Simulation summary

r2SCAN+rVV10 run on Si(OEt)4 adsorbed on fluorinated bixbyite In2O3(111), with 3.4 bridging F per nm², molecularly adsorbed at 0.56 per nm² (remark: a bond of the surface opens) finished: net Bader charge of the adsorbate = 0.17 e, shift in the local vacuum level above the surface upon adsorption = -0.80 eV
DFT (r2SCAN) run on amorphous indium-gallium oxide (1:5 In:Ga), 14 O atoms (those within 4 Å of the defect) at an O vacancy (charge +2; the missing O was bonded to 3 Ga; nearest metals Ga at 1.9 Å, Ga at 1.9 Å, Ga at 2.0 Å, Ga at 3.5 Å and Ga at 3.6 Å) (remark: not checked against measurements; a learned potential made the glass; without the cell's charged background, about 0.2 eV higher per unit of positive charge) finished: mean O 1s binding energy shift in the initial-state approximation, relative to the same atoms without the defect = 0.13 eV
r2SCAN+rVV10 run on low-k organosilicate glass (SiCOH) with a 1:1 CH3:Si ratio (Si22C22O33H66 supercell), reaction Si-CH3 + H2S → Si-SH + CH4 of one molecule with one Si-CH3 bond, at one 1.85 Å bond picked for a low product, with the attacked Si bonded to 2 O and 2 C, and the leaving C to 3 H and 1 Si at angles of 111°, 111° and 112° to the bond, at the transition state (remark: the glass is a bond-switching model) finished: Bader charge on Si at the site of attack = 2.99 e, QTAIM charge of the leaving C atom = -0.51 e, net Bader charge on the reacting molecule's S = -0.45 e, transferred-H Bader charge = 0.08 e
r2SCAN on r2SCAN+rVV10 geometries run on free-standing (101) slab of tetragonal (P42/nmc) Hf0.5Zr0.5O2 with 6 cation layers, hkl referred to a 3.6×3.6×5.2 Å cell, Hf/Zr alternating planes, clean surfaces, 2 Dy substituting Hf and 1 O vacancy per 45 Å², dopants in the topmost cation layer (remark: not checked against measurements; the doped film is only metastable) finished: E_sol per Dy (bixbyite Dy2O3 → monoclinic HfO2) = -0.838 eV per Dy, change in E_vac(dopant side) − E_vac(far side) due to doping = -0.11 eV
DFT (r2SCAN) run on a-InGaZnO (In:Ga:Zn = 1:1:4), Zn atom (bonded to 4 O; 3.79 Å from the defect) at an O vacancy holding one H (charge -1; as H on metal; the missing O was bonded to 1 In and 2 Zn; nearest metals Zn at 1.6 Å, Zn at 1.8 Å, In at 1.8 Å, In at 2.8 Å and Zn at 2.8 Å) (remark: such values missed their lab check; a learned potential made the glass; metals trap two of the electrons, and in HSE06 such forms are almost never as stable as charge +1) finished: ⁶⁷Zn quadrupolar coupling constant C_Q = 24.8 MHz, electric-field-gradient (EFG) asymmetry η = 0.54
r2SCAN ΔSCF on r2SCAN+rVV10 geometries run on pristine Pt(111), N atom (in C6H18N3Si; bonded to 2 C and Si) of reacted SiH(NMe2)3 (split into C6H18N3Si (on Pt) and H (on Pt)), adsorbed at a surface density of 0.94 × 10¹⁴ per cm² (remark: not checked against measurements; other products may be lower; the hole is probably overscreened in this small cell) finished: N 1s CLS (ref.: N bonded to 2 C and Si in SiH(NMe2)3 gas, WF of adsorbate-free surface added) = 0.44 eV, final-state (screening) part of the N 1s shift (relative to N bonded to 2 C and Si in gaseous SiH(NMe2)3, after adding the adsorbate-free surface's work function) = -1.80 eV
binary-encounter-Bethe (BEB) theory on G0W0 levels//ωB97X-D3(BJ) run on gaseous SiH3(hfac), name: (hexafluoroacetylacetonato)silane (remark: not checked against measurements) finished: σ_ion (total, electron impact, 100 eV) = 21.5 Å², σ_ion (total, electron impact, 200 eV) = 18.9 Å², σ_ion (total, electron impact, 500 eV) = 12.1 Å², σ_ion (total, electron impact, 1000 eV) = 7.61 Å²
PBEsol on HSE06 geometries run on beta-Si3N4, Si_N–Ge_Si pair, charge +2, spin 1/2, on the N site with 3 Si at a mean 1.74 Å, about Cs symmetry, nucleus: N with 3 Si at 1.73 to 1.74 Å, 3.32 Å from the atom with the most spin, mean of 2 alike finished: a_iso(¹⁴N) = 11.5 MHz, ¹⁴N dipolar HFCC A_dip (A∥ = A_iso + 2A_dip) = 1.62 MHz, quadrupolar coupling constant C_Q for nitrogen-14 = -2.17 MHz, site spin magnetisation (Voronoi-cell integration) = 0.035 electrons
TASK run on O vacancy near the amorphous SiO2/amorphous InGaZnO4 interface, 0.7 Å into the a-InGaZnO4 from interface 2 (remark: one site in one model; one charge is only metastable; the glass itself may hold the carrier; the defect moves or rebonds away from this site; a lower structure may be missing; the same calculation in HSE06 missed its lab check) finished: thermodynamic transition level ε(+2/+1) relative to the valence band maximum of amorphous InGaZnO4 = 2.95 eV, thermodynamic transition level ε(+2/0) relative to the valence band maximum of amorphous InGaZnO4 = 2.56 eV
HSE06 ΔSCF on r2SCAN+rVV10 geometries run on α-cristobalite SiO2(101) surface with 4.9 single silanol groups per nm², surface O atom (bonded to Si, and to P of the adsorbate; 0.1 Å above the adsorbate-free surface's top heavy atom) beside the adsorbed product of the step O-H* + PO(OMe)3 → O-PO(OMe)2* + MeOH, adsorbed at a surface density of 0.61 × 10¹⁴ per cm² (remark: its lab check passed, but had no case like this; the product may have lower forms) finished: O 1s core-level binding energy (CLBE, from the surface's pre-adsorption vacuum level, aligned to one measured peak) = 538.93 eV, O 1s binding energy shift relative to the substrate peak = 0.98 eV
HSE06 on r2SCAN geometries run on amorphous indium-zinc oxide (1:2 In:Zn), O atom (bonded to 1 In and 3 Zn; 3.36 Å from the defect) at an O vacancy with one H 2.9 Å away (charge -1; as H on metal; the missing O was bonded to 4 Zn; the metals nearest to the vacant site are Zn at 1.5 Å, Zn at 1.6 Å, Zn at 1.8 Å, Zn at 2.3 Å and Zn at 3.2 Å) (remark: such values missed their lab check; a learned potential made the glass; it may ionize in a larger cell; metals trap two of the electrons, and in HSE06 such forms are almost never as stable as charge +1) finished: nuclear quadrupole coupling constant C_Q of ¹⁷O = -1.52 MHz
binary-encounter-Bethe (BEB) theory on G0W0 levels//ωB97X-D3(BJ) run on gaseous Si(NH2)(NMe2)3, name: aminotris(dimethylamino)silane (remark: this method missed its lab check) finished: σ_max (total electron-impact ionization) = 32.4 Å²